GGA-PBE gives BaFeO₄ (I4₁/amd) a net magnetic moment μ of 0.00 μB per atom.

GGA-PBEsol predicts that TiCo₂Be (Fm3̄m) has a net magnetic moment μ of 0.00 μB per atom.

r2SCAN+rVV10 predicts that CaTiN₂ (Pmmn) has a net magnetic moment μ of 0.00 μB per atom.

r²SCAN predicts that Nowotny–Juza LiMgAs has a net magnetic moment μ of 0.00 μB per atom.

r²SCAN gives TiMo₂Sn (P4₂/mmc) a net magnetic moment μ of 0.00 μB per atom.

r²SCAN predicts that Tl₂Sn₂S₅ (C2/c) has a net magnetic moment μ of 0.00 μB per atom.

r²SCAN predicts that Ir₂VGa (Fm3̄m) has a net magnetic moment μ of 0.00 μB per atom.

r2SCAN+U predicts that LiNiF4 (Cmm2) has a net magnetic moment μ of 0.00 μB per atom.

GGA-PBE predicts that NiBeP (Pnma) has a net magnetic moment μ of 0.00 μB per atom.

r²SCAN gives ScNbO₄ (Pc) a net magnetic moment μ of 0.00 μB per atom.

r²SCAN predicts that Be₄SeF₆ (F4̄3m) has a net magnetic moment μ of 0.00 μB per atom.

GGA-PBE predicts that RbWF7 (P63mc) has a net magnetic moment μ of 0.00 μB per atom.